First-principles data

Within ωB97M-V/SMD//B3LYP-D4 with no outer waters, [Hf(C2H4NO2)(OH)(H2O)4]2+ in water (pentagonal bipyramidal, singlet, ligand bound by 1 O on N and 1 carbonyl O, protonated at amide N; ligand, in any protonation state: acetohydroxamate) is found to have a Wiberg bond order from Hf to the ligand's O on N of 0.61, a bond order (Wiberg) between Hf and the ligand carbonyl O of 0.49, a Wiberg bond order of the Hf–hydroxide bond of 1.05, a minimum hafnium–water Wiberg bond index of 0.34 and a largest Hf–water Wiberg bond order of 0.39.